Simulation summary

[SG4] Pt₃S₂Se₂Te₂ (Cm), (010) face, 7.7 Å film: electronic DOS in a window of about ±0.2 eV centered on the Fermi energy = 0.408 states/eV per atom
[r²SCAN] TaPt₂S₃Se₃ (Cm), freestanding sheet, 1 layer: electronic DOS in a window of about ±0.2 eV centered on the Fermi energy = 0.362 states/eV per atom
[GGA-PBEsol] BaO₄ (C2/c), (100) face, 4.9 Å film: electronic DOS in a window of about ±0.2 eV centered on the Fermi energy = 1.108 states/eV per atom
[r²SCAN+D3(BJ)-ATM] Mg₄GaSn₅ (P4/mmm), (110) face, 9.4 Å film (remark: doubtful): electronic DOS in a window of about ±0.2 eV centered on the Fermi energy = 0.315 states/eV per atom